Computed values

According to PET-OMat-S (machine-learned potential), the (001) facet of iron diantimonide (FeSb2) in Pnnm (5.0 Å thick film) has a surface energy of 0.78 J/m². According to PET-OMAD-S (machine-learned potential), the (100) facet of Pt3Ge2 (platinum germanide) in Cmcm (5.3 Å thick film) has a surface energy of 1.27 J/m². According to PBEsol, the (001) facet of Hf2TaC3 (hafnium tantalum carbide) in I4/mmm (20.6 Å thick film) (remark: doubtful: it includes the strain energy of another functional's geometry) has a surface energy of 1.92 J/m². According to PBE, a Cd5Se3Te2(100) slab in Imm2 (4.5 Å thick film) has a surface energy of 0.19 J/m². At the MACE-MPA-0 (machine-learned potential) level, a GaPN2O(010) slab in Cm (8.8 Å thick film) shows a surface energy of 1.61 J/m². According to PBE, a vacancy-ordered double perovskite WRb2Cl6(111) slab in Fm-3m (22.7 Å thick film) (remark: doubtful: it includes the strain energy of another functional's geometry) has a surface energy of 0.05 J/m². At the PBE+D3(BJ) level, an Al2InP2As(100) slab in Imm2 (8.0 Å thick film) (remark: doubtful: it includes the strain energy of another functional's geometry) shows a surface energy of 0.94 J/m². At the PBEsol level, the (110) facet of TaNbSe8 (tantalum niobium selenide) in P422 (12.5 Å thick film) shows a surface energy of 0.17 J/m². According to PBE, the (101) facet of Mg-Zn compound Mg2Zn in I4/mmm (15.5 Å thick film) has a surface energy of 0.83 J/m². At the EAM (force field) level, the (111) facet of copper (Cu) in Fm-3m (22.7 Å thick film) shows a surface energy of 1.18 J/m². Experimentally, Cu (Fm-3m) has a mean surface energy of 1.67 J/m² (solid-vapour, used for boundary data at 1065 C). According to MEAM (force field), the (110) surface of B2 NiAl in Pm-3m (12.1 Å film) has a surface energy of 1.65 J/m². According to r2SCAN, a BiTlSeTe(11-20) slab in R3m (4.4 Å thick film) (remark: doubtful: it includes the strain energy of another functional's geometry) has a surface energy of 0.22 J/m². At the r2SCAN+SOC level, an InBP2(11-20) slab in P3m1 (7.3 Å thick film) (remark: doubtful: it includes the strain energy of another functional's geometry) shows a surface energy of 0.14 J/m². According to PBE, the (010) surface of AgBiS in Pnma (4.4 Å film) has a surface energy of 0.21 J/m². At the PET-MAD-S 1.6 (machine-learned potential) level, the (11-20) facet of Mg-Lu compound MgLu in P-6m2 (8.2 Å thick film) shows a surface energy of 1.02 J/m². At the MACE-MPA-0 (machine-learned potential) level, the (11-20) facet of AlInO3 (aluminum indium oxide) in R3c (10.4 Å thick film) shows a surface energy of 1.24 J/m². According to WC, a ferroelectric LN(11-20) slab (5.2 Å thick film) (remark: doubtful: it includes the strain energy of another functional's geometry) has a surface energy of 1.08 J/m². According to PBE, the (100) surface of Na3BiO4 in I-42m (7.9 Å film) has a surface energy of 0.70 J/m². According to PBE, the (11-20) surface of AgBiS2 in R-3m (4.0 Å film) has a surface energy of 0.18 J/m². According to PET-OMat-S (machine-learned potential), the (110) surface of HfPtS2Se2 in Imm2 (5.3 Å film) has a surface energy of 0.45 J/m². At the PBE level, a FeB-type titanium monosilicide(001) slab (5.0 Å thick film) (remark: doubtful: it includes the strain energy of another functional's geometry) shows a surface energy of 2.46 J/m². According to PET-OMat-S+D3(BJ) (machine-learned potential), the (100) surface of ScIn2N3 in Cmc21 (16.0 Å film) has a surface energy of 1.67 J/m². According to WC, a RuGeS(100) slab in Pmn21 (7.4 Å thick film) (remark: doubtful: it includes the strain energy of another functional's geometry) has a surface energy of 1.56 J/m². According to PET-OMat-S (machine-learned potential), the (11-20) facet of InGaAlP3 (indium gallium aluminum phosphide) in P3m1 (4.0 Å thick film) has a surface energy of 0.55 J/m².